{"compound": "monoclinic Ti2W2C3(001) surface", "space_group": "C2/m, No. 12", "system": "5.1-Å-thick slab", "method": "r2SCAN+SOC", "D(E) averaged from about 0.2 eV below to about 0.2 eV above EF [states/eV per atom]": 0.561}
{"compound": "monoclinic Ag5Cu(010) surface", "space_group": "Cm, No. 8", "system": "7.1-Å-thick slab", "method": "HSE06", "remark": "doubtful", "D(E) averaged from about 0.2 eV below to about 0.2 eV above EF [states/eV per atom]": 0.245}
{"compound": "tetragonal Zr3Pd5(110) surface", "space_group": "P4/mmm, No. 123", "system": "12.2-Å-thick slab", "method": "HSE06", "D(E) averaged from about 0.2 eV below to about 0.2 eV above EF [states/eV per atom]": 0.439}
{"compound": "monoclinic PdAu3Sn6(001) surface", "space_group": "P21/c, No. 14", "system": "14.4-Å-thick slab", "method": "PBEsol", "D(E) averaged from about 0.2 eV below to about 0.2 eV above EF [states/eV per atom]": 0.419}
{"compound": "hexagonal Ta2CoAl3(10-10) surface", "space_group": "P63/mmc, No. 194", "system": "8.8-Å-thick slab", "method": "HSE06", "D(E) averaged from about 0.2 eV below to about 0.2 eV above EF [states/eV per atom]": 0.342}
{"compound": "MgPt5Al2", "space_group": "I4/mmm", "system": "(100) surface, 10.0 Å film", "method": "HSE12", "D(E) averaged from about 0.2 eV below to about 0.2 eV above EF [states/eV per atom]": 0.272}
{"compound": "Rh4Ni5", "system": "(100) film, about 8 Å thick ({110} on the underlying cubic axes), with Pt for the outermost Ni", "method": "HSE06", "D(E) averaged from about 0.2 eV below to about 0.2 eV above EF [states/eV per atom]": 0.409, "DOS spin polarization near EF [%]": -45.47, "maximum spin magnetic moment on a single atom [Bohr magnetons]": 1.328}
{"compound": "tetragonal Pu2Pd2In", "space_group": "P4/mbm, No. 127", "method": "LDA+SOC", "remark": "not the ground state", "D(E) averaged from about 0.2 eV below to about 0.2 eV above EF [states/eV per atom]": 2.673, "maximum spin magnetic moment on a single atom [Bohr magnetons]": 4.491, "magnitude of the largest atomic orbital magnetic moment [Bohr magnetons]": 2.815}
{"compound": "TiCu2Al4", "space_group": "R3m", "system": "(11-20) surface, 5.6 Å film", "method": "rev-vdW-DF2", "D(E) averaged from about 0.2 eV below to about 0.2 eV above EF [states/eV per atom]": 0.523}
{"compound": "V2SnO6", "space_group": "P-31m", "method": "LDA", "D(E) averaged from about 0.2 eV below to about 0.2 eV above EF [states/eV per atom]": 0.561, "DOS spin polarization near EF [%]": 60.89, "maximum spin magnetic moment on a single atom [Bohr magnetons]": 0.695}
{"compound": "hexagonal Hf6GaBi2(10-10) surface", "space_group": "P-62m, No. 189", "system": "19.7-Å-thick slab", "method": "HSE12s", "D(E) averaged from about 0.2 eV below to about 0.2 eV above EF [states/eV per atom]": 0.552}
{"compound": "orthorhombic NbW3Mo", "space_group": "Fmm2, No. 42", "method": "HSE06", "D(E) averaged from about 0.2 eV below to about 0.2 eV above EF [states/eV per atom]": 0.337}
{"compound": "cubic RhPtGe(110) surface", "space_group": "F-43m, No. 216", "system": "10.1-Å-thick slab", "method": "PBEsol", "D(E) averaged from about 0.2 eV below to about 0.2 eV above EF [states/eV per atom]": 0.471}
{"compound": "orthorhombic NbRu5", "space_group": "Cmmm, No. 65", "method": "WC", "D(E) averaged from about 0.2 eV below to about 0.2 eV above EF [states/eV per atom]": 1.058}
{"compound": "rhombohedral Y2Pd6B", "space_group": "R-3m, No. 166", "method": "r2SCAN", "D(E) averaged from about 0.2 eV below to about 0.2 eV above EF [states/eV per atom]": 0.392}
{"compound": "tetragonal Mg3Ru(100) surface", "space_group": "I4/mmm, No. 139", "system": "6.1-Å-thick slab", "method": "HISS", "remark": "doubtful: the cell's symmetry or starting geometry may have kept it from a lower structure", "D(E) averaged from about 0.2 eV below to about 0.2 eV above EF [states/eV per atom]": 0.359}